{"formula": "MeCHO adsorbed on TiN(111), with a full layer of O in the places of the next N", "case": "coverage 1.08 per nm², intact", "xc": "vdW-DF2", "remark": "an idealized termination; a bond of the surface opens", "shortest bond from adsorbate O to surface Ti [angstrom]": 1.98}